DFT results

Formula, Symmetry, Case, Method, Remark, Result
Ca2ScAg4Ge3, P-4m2, -, PBEsol, -, density of states within about 0.4 eV of the Fermi level 0.435 states/eV per atom
SnGe₂Te₃, "P3m1, #156", "two-dimensional (2D) nanosheet, 1-layer-thick film", rVV10, -, calculated band gap 0.00 eV
SrGa2S4, I422, -, HSE06, -, volume 23.7 Å³ per atom
Pt₂HfSe₃Te₃, "Cm, #8", "two-dimensional (2D) nanosheet, 1-layer-thick film", r²SCAN+D3(BJ), -, mean distance to the nearest neighbour 2.615 Å; height between the outermost atoms 3.406 Å; lattice constant a 3.846 Å; lattice constant b 19.25 Å
TiV5W6, Immm, "(001) surface, 13.0 Å film", HSE06, -, calculated band gap 0.00 eV
SnSSe, P2/m, "sheet, 2 layers", PET-OMat-S+D3(BJ) (machine-learned potential), -, cleavage energy 0.35 J/m²
Sc2Ag3Ga2, C2/m, "Zn substituting for Ga, 1 in 8", HSE03, -, density of states within about 0.4 eV of the Fermi level 0.476 states/eV per atom
AlFe₅Si₄, "P4/mmm, #123", -, PBEsol, -, elastic constant C33 440.7 GPa; elastic constant C44 130.9 GPa; Poisson's ratio (Hill average) 0.254; longitudinal speed of sound in a polycrystal 8.049 km/s; transverse speed of sound in a polycrystal 4.620 km/s; elastic Debye temperature 700.2 K
GaAlIn₈P₆Sb₄, "C2, #5", -, PET-MAD-S 1.6 (machine-learned potential), -, longitudinal speed of sound in a polycrystal 4.307 km/s; transverse speed of sound in a polycrystal 2.334 km/s; elastic Debye temperature 255.3 K
PrAu2Si2, I4/mmm, "(100) surface, 8.5 Å film", PBEsol, -, work function 4.13 eV
Mo₈Ti(1 0 0) surface, "C2/m, #12", 6.0 Å slab, r2SCAN, -, work function 3.96 eV
GaFeMn₂, "P4/mmm, #123", "point defect Heᵢ[0], simulation box of 32 atoms", r2SCAN, doubtful: it relaxed to a cell whose proportions differ from the given one's by over 8%, density of states within about 0.4 eV of the Fermi level 0.618 states/eV per atom; spin polarisation near the Fermi level -52.21 %; net spin moment of the cell 73.28 μB; largest spin moment on one atom 3.462 μB